Calculations on polar orthorhombic (Pca21) ZrO2 with Y on 6.25% of the cation sites and compensating vacancies on 1.56% of the O sites, with the dopants filling adjacent cation planes in turn, normal to the polar phase's c axis (stress-free, Zr30Y2O63 cell, lowest unconstrained path found for polarization reversal in 32 formula units) with LDA (remark: not checked against measurements) yield a switching barrier E$_{b}$ of 12.2 meV per formula unit.

Calculations on polar orthorhombic ZrO$_{2}$ (space group Pca2₁) ((001) film at -1% biaxial strain, uniform polarization reversal with oxygen crossing the cation planes, through Pbcm) with LDA (remark: not checked against measurements) yield a switching barrier E$_{b}$ of 134.9 meV per formula unit and a c-axis spontaneous polarization, half the polarization change on switching of 65.8 μC/cm².

With r2SCAN, we obtain for polar orthorhombic (Pca21) Hf0.5Zr0.5O2 with Ca on 3.12% of the cation sites and compensating vacancies on 1.56% of the O sites ((001) film at -2% biaxial strain, one quasi-random Zr16Hf15CaO63 cell, uniform polarization reversal through the tetragonal structure) (remark: not checked against measurements) a switching barrier E$_{b}$ of 51.5 meV per formula unit, an energy difference between the reversed and initial states at fixed dopant positions of 20.9 meV per formula unit and a c-axis spontaneous polarization, half the polarization change on switching of 53.3 μC/cm².

Calculations on (Mg, Hf)-codoped w-GaN with Mg on 12.5% and Hf on 12.5% of cation sites (stress-free, one quasi-random Ga36Mg6Hf6N48 cell, lowest unconstrained path found for polarization reversal in 48 formula units) with PBEsol (remark: not checked against measurements) yield a switching barrier E$_{b}$ of 83.3 meV per formula unit.

With r2SCAN, we obtain for In-doped wurtzite GaN with In on 8.33% of cation sites (stress-free, one quasi-random Ga44In4N48 cell, lowest unconstrained path found for polarization reversal in 48 formula units) (remark: not checked against measurements) a switching barrier E$_{b}$ of 113.1 meV per formula unit.

With r2SCAN+rVV10, we obtain for the polar Pca2₁ phase of HfO$_{2}$ with 3.12 cat.% Ca and compensating vacancies on 1.56% of O sites ((111) film at -2% biaxial strain, one quasi-random Hf31CaO63 cell, uniform polarization reversal through the tetragonal structure) (remark: not checked against measurements; the tetragonal structure is no minimum here, so the path may pass by others) a switching barrier E$_{b}$ of 61.0 meV per formula unit, an energy difference between the reversed and initial states at fixed dopant positions of 24.1 meV per formula unit, a c-axis spontaneous polarization, half the polarization change on switching of 52.8 μC/cm² and an out-of-plane P$_{s}$ of 31.5 μC/cm².

With r2SCAN+rVV10, we obtain for polar orthorhombic (Pca21) ZrO2 with Te on 12.5% of the cation sites (stress-free, one quasi-random Zr28Te4O64 cell, uniform polarization reversal through the tetragonal structure) (remark: not checked against measurements; the tetragonal structure is distorted) a switching barrier E$_{b}$ of 101.5 meV per formula unit, an energy difference between the reversed and initial states at fixed dopant positions of 1.2 meV per formula unit and a c-axis spontaneous polarization, half the polarization change on switching of 43.8 μC/cm².

With HSE06 on r2SCAN+rVV10 geometries, we obtain for wurtzite AlN with Mg on 4.17% of the cation sites and Si on 4.17% of the cation sites (stress-free, one quasi-random Al44Mg2Si2N48 cell, lowest unconstrained path found for polarization reversal in 48 formula units) (remark: not checked against measurements) a switching barrier E$_{b}$ of 89.6 meV per formula unit.

With PBEsol, we obtain for Ge-alloyed polar Pca2₁ Hf$_{0.5}$Zr$_{0.5}$O$_{2}$ with Ge on 6.25% of cation sites ((001) film at 0% biaxial strain, one quasi-random Hf15Zr15Ge2O64 cell, lowest unconstrained path found for polarization reversal in 32 formula units) (remark: not checked against measurements) a switching barrier E$_{b}$ of 20.4 meV per formula unit.

With LDA, we obtain for wurtzite Al0.67Sc0.33N with B on 2.08% of the cation sites (stress-free, one quasi-random Al31Sc16BN48 cell, uniform polarization reversal through the layered hexagonal structure) (remark: not checked against measurements) a switching barrier E$_{b}$ of 58.8 meV per formula unit and an energy difference between the reversed and initial states at fixed dopant positions of 2.3 meV per formula unit.

Calculations on Ge-alloyed polar Pca2₁ ZrO$_{2}$ with Ge on 6.25% of cation sites ((001) film at +1% biaxial strain, one quasi-random Zr30Ge2O64 cell, uniform polarization reversal with oxygen crossing the cation planes, through Pbcm) with r2SCAN+rVV10 (remark: not checked against measurements) yield a switching barrier E$_{b}$ of 167.1 meV per formula unit, an energy difference between the reversed and initial states at fixed dopant positions of 0.3 meV per formula unit and a c-axis spontaneous polarization, half the polarization change on switching of 79.0 μC/cm².

Calculations on polar orthorhombic HfO$_{2}$ (space group Pca2₁) ((111) film at +3% biaxial strain, uniform polarization reversal with oxygen crossing the cation planes, through Pbcm) with LDA (remark: not checked against measurements) yield a switching barrier E$_{b}$ of 193.9 meV per formula unit and a c-axis spontaneous polarization, half the polarization change on switching of 72.8 μC/cm².